Calculated properties

| Compound | System | Method | Remark | Shorter of the two reacting Hf-S distances at the TS [angstrom] | Longer of the two Hf-S distances involved in the reaction at the transition state [angstrom] | Shorter of the two reacting N-Hf distances at the TS [angstrom] | Longer of the two N-Hf distances involved in the reaction at the transition state [angstrom] |
|---|---|---|---|---|---|---|---|
| a-HfO$_{2}$ (6.7 OH/nm²) | reaction [CH3S]* + HfCp(NMe2)3 → NMe2* + [CH3S]Hf(C5H5)(NMe2)2 (HfCp(NMe2)3 = (cyclopentadienyl)tris(dimethylamido)hafnium) at a full inhibitor layer of methanethiol (bound by MeSH + OH* → CH3S* + H2O; 3.3 per nm²), less one molecule per cell,, slab cell with a surface area of 1.19 nm² | r²SCAN+rVV10 | one patch of a glass that a learned potential made | 2.53 | 2.85 | 2.19 | 3.12 |